## rhombohedral In3Ni8Ca in R3m
DFT (r2SCAN) results
mean Bader basin volume (Ca): 11.4 Å³
mean Bader basin volume (Ni): 13.2 Å³
mean Bader basin volume (In): 16.7 Å³

## V2Co9Al in P4/mmm
DFT (r2SCAN) results
mean Bader basin volume (V): 9.1 Å³
mean Bader basin volume (Co): 12.1 Å³
mean Bader basin volume (Al): 5.1 Å³

## hexagonal Zn2Pd3Sc3 in P63/mcm
DFT (r2SCAN) results
mean Bader basin volume (Sc): 12.6 Å³
mean Bader basin volume (Pd): 24.8 Å³
mean Bader basin volume (Zn): 14.0 Å³

## monoclinic AgBaSbSe3 in C2/c
r2SCAN+rVV10 results
mean Bader basin volume (Ag): 22.6 Å³
mean Bader basin volume (Ba): 27.4 Å³
mean Bader basin volume (Sb): 26.6 Å³
mean Bader basin volume (Se): 32.9 Å³

## BaCa2Pd9 in R-3m
DFT (r2SCAN) results
mean Bader basin volume (Ba): 23.1 Å³
mean Bader basin volume (Ca): 13.5 Å³
mean Bader basin volume (Pd): 19.7 Å³

## hexagonal Ni8MgLaB2 in P6/mmm
DFT (r2SCAN) results
mean Bader basin volume (La): 19.3 Å³
mean Bader basin volume (Mg): 5.8 Å³
mean Bader basin volume (Ni): 13.0 Å³
mean Bader basin volume (B): 7.9 Å³

## Zr2MnFe3 in R-3m
DFT (r2SCAN) results
mean Bader basin volume (Zr): 14.8 Å³
mean Bader basin volume (Mn): 14.8 Å³
mean Bader basin volume (Fe): 15.4 Å³

## tetragonal Sn3Rh4LaSr2 in P-4m2
DFT (r2SCAN) results
mean Bader basin volume (Sr): 19.6 Å³
mean Bader basin volume (La): 22.0 Å³
mean Bader basin volume (Rh): 25.2 Å³
mean Bader basin volume (Sn): 24.4 Å³

## orthorhombic RhRaF5 in Immm
DFT (r2SCAN) results
mean Bader basin volume (Ra): 26.4 Å³
mean Bader basin volume (Rh): 12.2 Å³
mean Bader basin volume (F): 13.3 Å³

## trigonal Cu3LaSe3 in P-31m
DFT (r2SCAN) results
mean Bader basin volume (La): 21.3 Å³
mean Bader basin volume (Cu): 14.4 Å³
mean Bader basin volume (Se): 27.9 Å³

## orthorhombic BiCs2Te3 in Cmcm
r2SCAN+rVV10 results
mean Bader basin volume (Cs): 42.1 Å³
mean Bader basin volume (Bi): 31.2 Å³
mean Bader basin volume (Te): 52.1 Å³

## tetragonal BiPd6Se2 in I4mm
DFT (r2SCAN) results
mean Bader basin volume (Pd): 17.1 Å³
mean Bader basin volume (Bi): 18.9 Å³
mean Bader basin volume (Se): 22.5 Å³